1. Ga4 In1 P2 Sb3 (11$\bar{2}$0) surface [R3m, no. 160], 8.4 Å film: SG4 calculated band gap 0.81 eV
2. BaAl2O4 [Ama2]: r2SCAN meta-GGA cell length a 8.807 Å, unit-cell parameter b 9.123 Å, c 5.171 Å
3. Fe2 Mn5 Ni3 (110) surface [P4/mmm, no. 123], 8.1 Å film: MEAM (force field) E$_{surf}$ 1.33 J m-2
4. La1 Lu1 Sc2 Se6 [P3m1, no. 156], neutral La on the Sc site (site 2 of 2), 30-atom cell, from the pure elements: WC (remark: doubtful: it includes the strain energy of another functional's geometry) formation energy -0.88 eV
5. Bi1 Li6 Sb1 [C2/m, no. 12]: DFT (PBEsol) conduction-band effective mass 0.27 m_e
6. H3 Li3 N2 [Pm, no. 6], O incorporated on the N sublattice (4-fold site), 1 in 8: DFT (PBEsol) ΔE$_{sub}$ -0.46 eV
7. γ-LiFeO2 [I41/amd]: r2SCAN+rVV10 calculated band gap 0.00 eV
8. Ba4SrCaO6 [C2/m]: r2SCAN meta-GGA average distance from Sr to its 6 nearest neighbors 2.633 Å, average distance from Ca to its 6 nearest neighbors 2.543 Å